Simulation summary

formula	symmetry	theory	theoretical density [g/cm³]	decomposition energy ΔEd (compound minus competing phases) [meV atom⁻¹]	atomization energy per atom [eV atom⁻¹]	N(EF) [per eV per atom]
MnIr2	Cm	r2SCAN+rVV10	17.51	50	6.44	0.61
SrAuGa	Imm2	r2SCAN	8.23	-19	3.40	0.50
Lu3InN2	P63/mmc	r2SCAN+rVV10	10.86	25	5.92	0.29
LiAg2Cd	Pmmn	r2SCAN	8.03	-8	2.27	0.26